Calculations on La₂Pd₃Cu [#25] with r²SCAN yield an elastic stiffness constant C44 of 6.7 GPa, an elastic stiffness constant C55 of 19.6 GPa and an elastic stiffness constant C66 of 23.2 GPa. Calculations on LaHf₂Sn [#63] with r²SCAN yield an elastic stiffness constant C44 of 40.3 GPa, an elastic stiffness constant C55 of 81.1 GPa and an elastic stiffness constant C66 of 41.3 GPa. Calculations on Mg₃Cu₃Ga₈ [#71] with r²SCAN yield an elastic stiffness constant C44 of 23.6 GPa, an elastic stiffness constant C55 of 30.3 GPa and an elastic stiffness constant C66 of 41.5 GPa. With r²SCAN, we obtain for Sc₂Zn₂Sn [#127] an elastic stiffness constant C11 of 160 GPa, an elastic stiffness constant C12 of 53.4 GPa, an elastic stiffness constant C13 of 50.1 GPa, an elastic stiffness constant C33 of 129 GPa, an elastic stiffness constant C44 of 65.4 GPa and an elastic stiffness constant C66 of 50.6 GPa. Calculations on LaMgIrZn₂ [#44] with r²SCAN yield an elastic stiffness constant C44 of 37.5 GPa, an elastic stiffness constant C55 of 34.5 GPa and an elastic stiffness constant C66 of 38.2 GPa. Calculations on CaTiVO₅ [#15] with r2SCAN+U (remark: elastically unstable) yield an elastic stiffness constant C11 of 158 GPa, an elastic stiffness constant C12 of 81.4 GPa, an elastic stiffness constant C13 of 55.6 GPa, an elastic stiffness constant C22 of 281 GPa, an elastic stiffness constant C23 of 85.1 GPa and an elastic stiffness constant C33 of 232 GPa. Calculations on CsRbCdPb [#11] with r²SCAN yield an elastic stiffness constant C11 of 19.2 GPa, an elastic stiffness constant C12 of 5.8 GPa, an elastic stiffness constant C13 of 10.1 GPa, an elastic stiffness constant C22 of 17.4 GPa, an elastic stiffness constant C23 of 10.3 GPa and an elastic stiffness constant C33 of 17.2 GPa. Calculations on CaCTeO₅ [#61] with r²SCAN yield an elastic stiffness constant C11 of 65.7 GPa, an elastic stiffness constant C12 of 37.8 GPa, an elastic stiffness constant C13 of 51.7 GPa, an elastic stiffness constant C22 of 119 GPa, an elastic stiffness constant C23 of 47.7 GPa and an elastic stiffness constant C33 of 129 GPa. Calculations on C₁₁H₇ClN₄O [#2] with r2SCAN+rVV10 yield an elastic stiffness constant C11 of 21.8 GPa, an elastic stiffness constant C12 of 11.2 GPa, an elastic stiffness constant C13 of 11.1 GPa, an elastic stiffness constant C22 of 14.7 GPa, an elastic stiffness constant C23 of 13.3 GPa and an elastic stiffness constant C33 of 36.6 GPa. Calculations on Sc₂Mg₂Ni [#139] with r²SCAN yield an elastic stiffness constant C11 of 127 GPa, an elastic stiffness constant C12 of 26.1 GPa, an elastic stiffness constant C13 of 47.2 GPa, an elastic stiffness constant C33 of 63.7 GPa, an elastic stiffness constant C44 of 50.1 GPa and an elastic stiffness constant C66 of 20.1 GPa. Calculations on YHfZn₄ [#47] with r²SCAN yield an elastic stiffness constant C44 of 74.9 GPa, an elastic stiffness constant C55 of 60.8 GPa and an elastic stiffness constant C66 of 61.7 GPa. Calculations on Mn₂InCr₃Se₈ [#166] with r²SCAN yield an elastic stiffness constant C11 of 111 GPa, an elastic stiffness constant C12 of 48.2 GPa, an elastic stiffness constant C13 of 47.9 GPa, an elastic stiffness constant C33 of 124 GPa, an elastic stiffness constant C44 of 23.5 GPa and an elastic stiffness constant C14 of 7.1 GPa. Calculations on Hf4Co3Rh [R-3m] with r²SCAN yield an elastic stiffness constant C11 of 266 GPa, an elastic stiffness constant C12 of 109 GPa, an elastic stiffness constant C13 of 109 GPa, an elastic stiffness constant C33 of 263 GPa, an elastic stiffness constant C44 of 80.1 GPa and an elastic stiffness constant C14 of 2.3 GPa. With r²SCAN, we obtain for HfZrNiSi₂ [#12] an elastic stiffness constant C46 of 13.8 GPa. With r²SCAN, we obtain for Pd2SnGe [P21/c] an elastic stiffness constant C46 of -2.5 GPa. With r2SCAN+rVV10, we obtain for C₁₀H₈AgN₃O₂ [#13] an elastic stiffness constant C11 of 23.7 GPa, an elastic stiffness constant C12 of 13.3 GPa, an elastic stiffness constant C13 of 21.8 GPa, an elastic stiffness constant C22 of 17.0 GPa, an elastic stiffness constant C23 of 21.5 GPa and an elastic stiffness constant C33 of 133 GPa.